Simulation summary

Task: estimate the PET-OMat-S (machine-learned potential) result for IrCuAl3 [#156].
Answer: formation energy -0.59 eV/atom

Task: estimate the PBE result for RuCoNi2Si8 [#123].
Answer: formation energy -0.39 eV/atom

Q: What does PBE give for ZrNbCN [#160] (remark: doubtful: it includes the strain energy of another functional's geometry)?
A: The formation energy is -1.15 eV/atom.

Task: estimate the PET-OMat-S (machine-learned potential) result for HfSi4Ge5 [#8].
Answer: formation energy 0.17 eV/atom

Q: What does PBEsol give for MoTiC2 [#164]?
A: The formation energy is -0.23 eV/atom.

Q: What does PET-OMAD-S (machine-learned potential) give for Nb3W3Zn4 [#38]?
A: The formation energy is 0.18 eV/atom.

Q: What does r2SCAN give for V2W5N7 [#38] (remark: doubtful: it includes the strain energy of another functional's geometry)?
A: The formation energy is -0.53 eV/atom.

Q: What does LDA give for ordered AlSe0.875S0.125 [#6]?
A: The formation energy is -0.75 eV/atom.

Task: estimate the PET-OMat-S (machine-learned potential) result for Pt3Au [#221].
Answer: formation energy 0.05 eV/atom

Q: What does r2SCAN give for Ba2Mn3As2O2 [#139] (remark: not the ground state; doubtful: it includes the strain energy of another functional's geometry)?
A: The formation energy is -1.42 eV/atom.

Q: What does rSCAN give for Y2InGaO6 [R3] (remark: doubtful: it includes the strain energy of another functional's geometry)?
A: The formation energy is -2.84 eV/atom.

Task: estimate the PET-OMAD-S (machine-learned potential) result for InGaAlAs3 [Cm] (Cm order with 57% unlike pairs).
Answer: formation energy -0.30 eV/atom